First-principles data

formula	case	functional	remark	result
proton bound to O at the 180° domain wall on (11-20) in R3c LiTaO3	Y-type wall, q = +1, defect at (0.25, 0.625, 0.875) in the rhombohedral cell of the paraelectric parent, 81 Å² of wall per defect	r2SCAN on r2SCAN+rVV10 geometries	not checked against measurements; uncorrected for its images' field, which can attract the wall	barrier for the wall to step through the defect (easier direction) 0.047 eV; barrier for the wall to step through the defect (harder direction) 0.057 eV; highest overall climb for the wall to pass the defect (easier direction) 0.622 eV; highest overall climb for the wall to pass the defect (harder direction) 0.640 eV
SiIN(C(CH3)(NCH(CH3)2))(CH(CH3)2) on a CoSi(100) surface with Co and Si atoms in its terminating layer	-	rev-vdW-DF2	this method missed its lab check	formation energy (against CH4(g), NH3(g), SiH4(g), HI(g) and H2(g)) 3.12 eV
0.25 ML O(hcp)/Ru(0001)-(2×2)	surface Ru atom (bonded to 9 Ru, and to Cl of the adsorbate; 1.2 Å below the adsorbate-free surface's top heavy atom; one of 2 alike) beside intact adsorbed MoO2Cl2, adsorbed at an areal density of 0.99/nm²	r2SCAN on r2SCAN+rVV10 geometries	at best metastable, as a reacted form is lower	Bader charge of Ru (ground state) 0.12 e; Bader charge of Ru (with the core hole, counting its charge) -0.18 e
initially bare NiAl(110), after adsorbing 4.3 F per nm²	0.92 nm² cell	r2SCAN+rVV10	a rebuilt layer, which a real surface needn't reach; this method missed its lab check on level shifts	work function 5.62 eV; change in work function from the unmodified surface 0.75 eV
gas-phase dissociative electron attachment e⁻ + As(tBu) → As + tBu⁻	-	ωB97M-V//ωB97X-D3(BJ)	not checked against measurements	thermochemical threshold energy at 0 K 2.20 eV
the gas-phase reaction V(OMe)4 + H2O → V(OH)(OMe)3 + MeOH	-	r2SCAN-D4//PBE0-D3(BJ)	not checked against measurements	reaction enthalpy at 298 K 15.4 kJ/mol
Si–O bond cleavage in SiF3-OSi(OH)3 (a cluster model of SiO2) by H2SO4 in aqueous solution	reactants plus 3 explicit H2O, preformed etchant complex conc. 1 M, associative mechanism	r2SCAN-D4/SMD//B3LYP-D4	this method missed its lab check	Gibbs energy of the reactant complex relative to the separated reactants (25 °C) 7.0 kJ/mol; Gibbs energy of the first intermediate relative to the separated reactants (adduct, 25 °C) 21.2 kJ/mol; Gibbs energy of the second transition state relative to the separated reactants (Si-O forms, 25 °C) 53.6 kJ/mol; Gibbs energy of the second intermediate relative to the separated reactants (adduct, 25 °C) 43.0 kJ/mol; Gibbs energy of the third intermediate relative to the separated reactants (adduct, 25 °C) 50.5 kJ/mol; Gibbs energy of the fourth transition state relative to the separated reactants (Si-O breaks, 25 °C) 57.9 kJ/mol
Mo((CH3)3CN)2(N(CH3)2)2 adsorbed on Si-terminated tetragonal MoSi2(112)	-	detailed balance with unit sticking on rev-vdW-DF2	this method missed its lab check on binding energies	log10 of the desorption rate constant in s⁻¹ (200 °C) -8.6; log10 of the desorption rate constant in s⁻¹ (300 °C) -3.1; log10 of the desorption rate constant in s⁻¹ (400 °C) 0.7
TiSi2(001) (Strukturbericht C54, clean surface)	C atom (bonded to H, 2 C and Ru, and to Ti of the surface; C-C 1.44 Å, C-Ru 2.22 Å, C-surface Ti 2.52 Å) of intact adsorbed RuCp2, adsorbed at an areal density of 0.64/nm²	r2SCAN ΔSCF on r2SCAN+rVV10 geometries	its lab check passed, but had no case like this; the thin slab distorts; the surface is metastable, as it has a lower form; partly dissociated, with a bond stretched by over 18%	core-level C 1s binding energy (from the Fermi level, calibrated to one measured line) 285.15 eV
a-In-Zn-O (cation ratio In:Zn = 2:1)	O atom (bonded to 3 In and 1 Zn at 2.03 to 2.16 Å), undefected host, quenched structure no. 1	r2SCAN with semicore states	such values missed their lab check; a learned potential made the glass; the sign means little, as η is near 1	quadrupole coupling C_Q of ¹⁷O 2.99 MHz
the gas-phase dissociative ionization e⁻ + AsEt3 → AsEt2 + C2H5⁺ + 2 e⁻	-	PBE0-D3(BJ)//ωB97X-D3(BJ)	not checked against measurements	thermochemical threshold energy at 0 K 10.72 eV
gas-phase reaction Ru(CO)4(NCMe) → Ru(CO)3(NCMe) + CO	NCMe: acetonitrile	r2SCAN-D4//PBE0-D3(BJ)	this method missed its lab check	bond dissociation enthalpy at 298 K 126.7 kJ/mol